DFT results

With rev-vdW-DF2, we obtain for the surface reaction Ir(hfac)(CO)2* -> Ir(CF3C(O)CC(CF3)O)(CO)2* + H* over the (211) facet of Ir precovered with 5.5 CH3 per nm² (1.82 nm² cell, hfac: hexafluoroacetylacetonate) a length of the breaking C-H bond in the transition state of 1.42 Å, a rigid-slab imaginary frequency at the first-order saddle point, given as a positive number of 589 cm^-1, a net adsorbate charge at the transition state from Bader analysis of -0.61 e and a ZPE correction to the forward barrier of -0.15 eV.